First-principles data

Formula & Space group & Method & Result \\
\hline
Y$_3$ZnAl$_3$Si$_2$ & P$\bar{6}$2m & r2SCAN & interband contribution to ε$_2$ at 0.5 eV 28; interband contribution to ε$_2$ at 0.75 eV 24; interband contribution to ε$_2$ at 1 eV 28; interband contribution to ε$_2$ at 1.25 eV 26; interband contribution to ε$_2$ at 1.5 eV 29; interband contribution to ε$_2$ at 2 eV 29 \\
ZrTaCr & Imma & r2SCAN & interband contribution to ε$_2$ at 0.5 eV 66; interband contribution to ε$_2$ at 0.75 eV 42; interband contribution to ε$_2$ at 1 eV 36; interband contribution to ε$_2$ at 1.25 eV 35; interband contribution to ε$_2$ at 1.5 eV 40; interband contribution to ε$_2$ at 2 eV 30 \\
ReIr & P-6m2 & r2SCAN & interband contribution to ε$_2$ at 3 eV 30; interband contribution to ε$_2$ at 5 eV 15 \\
Sr$_2$IrAl$_3$ & P6$_3$/mmc & r2SCAN & interband contribution to ε$_2$ at 3 eV 11; interband contribution to ε$_2$ at 5 eV 5.7 \\
WPtCu & P4/nmm & r2SCAN & interband contribution to ε$_2$ at 3 eV 18; interband contribution to ε$_2$ at 5 eV 9.5 \\
Zr$_4$PdAl & I422 & r2SCAN & interband contribution to ε$_2$ at 3 eV 12; interband contribution to ε$_2$ at 5 eV 8.5 \\
La2AgAl5 & Cmcm & r2SCAN & interband contribution to ε$_2$ at 0.5 eV 73; interband contribution to ε$_2$ at 0.75 eV 54; interband contribution to ε$_2$ at 1 eV 39; interband contribution to ε$_2$ at 1.25 eV 34; interband contribution to ε$_2$ at 1.5 eV 33; interband contribution to ε$_2$ at 2 eV 27 \\
WSi & P2$_1$3 & r2SCAN & interband contribution to ε$_2$ at 0.5 eV 91; interband contribution to ε$_2$ at 0.75 eV 53; interband contribution to ε$_2$ at 1 eV 27; interband contribution to ε$_2$ at 1.25 eV 23; interband contribution to ε$_2$ at 1.5 eV 14; interband contribution to ε$_2$ at 2 eV 9.6 \\
ZrPt$_5$Ga & P4/mmm & r2SCAN & interband contribution to ε$_2$ at 0.5 eV 4.8; interband contribution to ε$_2$ at 0.75 eV 8.7; interband contribution to ε$_2$ at 1 eV 13; interband contribution to ε$_2$ at 1.25 eV 15; interband contribution to ε$_2$ at 1.5 eV 16; interband contribution to ε$_2$ at 2 eV 39 \\
La3Ge3Br2 & C2/m & r2SCAN+rVV10 & interband contribution to ε$_2$ at 0.5 eV 17; interband contribution to ε$_2$ at 0.75 eV 10; interband contribution to ε$_2$ at 1 eV 9.9; interband contribution to ε$_2$ at 1.25 eV 6.7; interband contribution to ε$_2$ at 1.5 eV 6.9; interband contribution to ε$_2$ at 2 eV 9.4 \\
Y$_4$AuGe$_8$ & Pmm2 & r2SCAN & interband contribution to ε$_2$ at 0.5 eV 53; interband contribution to ε$_2$ at 0.75 eV 39; interband contribution to ε$_2$ at 1 eV 34; interband contribution to ε$_2$ at 1.25 eV 30; interband contribution to ε$_2$ at 1.5 eV 29; interband contribution to ε$_2$ at 2 eV 21 \\
Ti$_2$Nb$_3$Mo$_4$ & P$\bar{3}$m1 & r2SCAN & interband contribution to ε$_2$ at 3 eV 20; interband contribution to ε$_2$ at 5 eV 16 \\